r²SCAN+rVV10 shifted to the HSE06 gap predicts that monoclinic RbCuInCl<sub>6</sub> [C2, no. 5] has a principal index of refraction at λ = 589 nm with vibration direction 41° from c of 1.66, a refractive index at 589 nm in a direction 46° from the a axis of 1.75 and a b-axis refractive index at 589 nm of 1.78. r²SCAN shifted to the HSE06 gap gives orthorhombic La<sub>2</sub>NpN<sub>4</sub> [Pbam, no. 55] a refractive index along the a axis at 589 nm of 2.97, a b-axis refractive index at 589 nm of 3.03 and an index of refraction along c at a wavelength of 589 nm of 3.08.